First-principles data

GGA-PBE gives AlVO4 [I-4m2] (+1% biaxial strain in the (100) plane) (remark: doubtful) a hole mass (harmonic mean over directions) of 1.996 m_e. rigid-ion Morse (force field) gives MgO [Fm-3m] (+0.75% uniaxial strain along [110]) an energy relative to the unstrained cell of 0.420 meV/atom and a uniaxial stress, positive in tension of 1.873 GPa. DFT-LDA gives Ag1 Ni1 [P6̄m2] a lattice constant a of 2.657 Å, a lattice constant c of 4.304 Å, a density of 10.51 g/cm³ and a mean distance to the nearest neighbour of 2.643 Å. PBE+U predicts that Ba1 I6 O18 V1 [P1] has an energy of formation of -1.24 eV/atom. PW91 predicts that HfZrNbN3 [P3m1] has a volume of 11.6 Å³/atom. GW (G0W0@PBE) gives C3 Si2 Ti1 [I4̄m2] (+2% biaxial (001) strain at constant perpendicular cell length) a computed band gap of 1.37 eV. rev-vdW-DF2 gives Ge3 Se2 Sn1 Te2 [Pm] (biaxially strained by -1.5% in the (001) plane) (remark: doubtful: the gap is so narrow that the bands may be crossed or inverted) a computed smallest direct gap of 0.419 eV. PET-OMat-S (machine-learned potential) gives Al1 Cd3 [I4/mmm] (under an applied pressure of 8 GPa) a volume of 18.9 Å³/atom. HSE06@PBE predicts that HfSiO₄ (hafnium(IV) silicate) [F4̄3m] (biaxially strained by +1% in the (111) plane) has a computed band gap of 6.34 eV. As measured, unstrained HfSiO4 (amorphous) has a band gap of 6.0 eV. PBE+D3 predicts that Cd5 S4 Se1 [R3m] (biaxially strained by -0.8% in the (101̄0) plane) has a hole mass (harmonic mean over directions) of 0.321 m_e. PET-OMAD-S (machine-learned potential) predicts that CsCl-type PdLi (biaxially strained by +2% in the (001) plane) (remark: without LO-TO splitting) has a top optical phonon of 384 cm-1. MS2 predicts that rock salt titanium(III) nitride [Fm3̄m] has a mean Fermi velocity of 7.363 10⁵ m/s.